Simulation summary

According to optB86b-vdW, FeMnPtPd2Ni3 (space group Pm, No. 6) (remark: doubtful: it includes the strain energy of another functional's geometry) has a FePt2Pd2Ni3–FeMn2Pd2Ni3 mixing energy (P2/m endmembers as reference) of -6.016 meV/atom.